Computed values

Compound & Space group & Case & Functional & Result & experimental value \\
\hline
cubic Ag2CdLi & Fm-3m, No. 225 & - & PBEsol & mass per unit volume 8.226 g/cm3; avg. NN distance rNN 2.801 Å; unit cell dimension a 6.468 Å; mean distance between the cadmium site and the 8 closest atoms 2.801 Å & - \\
zinc-blende indium phosphide & F-43m, No. 216 & +0.5% biaxial strain in the (001) plane & PBE & mass per unit volume 4.556 g/cm3; avg. NN distance rNN 2.584 Å; minimum first-shell coordination distance d_min of In 2.584 Å; maximum first-shell In–neighbour separation r_max 2.584 Å; lattice strain perpendicular to the (001) planes -0.527 % & unstrained InP (cubic, F-43m): density = 4.81 g/cm³ (300 K) \\
monoclinic HfPt2TaTe8 & P2/m, No. 10 & - & PBEsol & mass per unit volume 9.164 g/cm3; avg. NN distance rNN 2.735 Å; unit cell dimension a 5.980 Å; length of lattice vector b 7.856 Å; c 6.829 Å; cell angle beta (conventional cell) 90.44 degrees & - \\
monoclinic Co2FePt & P2/m, No. 10 & - & PBEsol & mass per unit volume 12.64 g/cm3; avg. NN distance rNN 2.564 Å; unit cell dimension a 4.413 Å; length of lattice vector b 2.611 Å; c 4.448 Å; cell angle beta (conventional cell) 109.1 degrees & - \\